Simulation summary

formula, system, functional, remark, ⁷¹Ga quadrupole coupling C_Q (eQV_zz/h) [MHz], η_Q
low-density amorphous InGaZnO4 (5.24 g/cm³), "Ga atom (bonded to 4 O; 3.84 Å from the defect) at interstitial H (charge -1; as H on metal; nearest metals In at 1.9 Å, In at 2.1 Å, Ga at 3.1 Å, Ga at 3.1 Å and Zn at 3.4 Å)", r2SCAN meta-GGA, such values missed their lab check; a learned potential made the glass; usually not the lowest form at this charge, 15.4, 0.42